Simulation summary

According to r2SCAN, barium calcium fluoride (Ba₂CaF₈) in Cm, no. 8 has a splitting between the top valence band and the next same-spin band of 0.10 eV and a separation of the valence-band edges of the two spin channels of 0.08 eV. According to HSE06, WMoTe₂Se₂ in P6̄m2, no. 187 has a theoretical minimum direct band gap of 1.06 eV, a theoretical fundamental gap including spin–orbit effects of 0.87 eV and a theoretical lowest direct bandgap including spin-orbit interaction of 0.87 eV. At the r2SCAN level, intermetallic BaIrAl₆ in P4/mmm, no. 123 shows a reflection dip wavelength λ_dip of 440 nm and a R at the reflectance dip of 46 %. At the r2SCAN level, intermetallic Ti₁₂In₃Ga in P4/mmm, no. 123 shows an EFG Vzz (Ga) of -0.32 ×10²¹ V/m², an electric field gradient asymmetry η at the gallium nucleus of 0.00, an absolute value of eQV_zz/h at the gallium nucleus of 1.32 MHz and a Ga NQR frequency ν_NQR (highest line) of 0.659 MHz.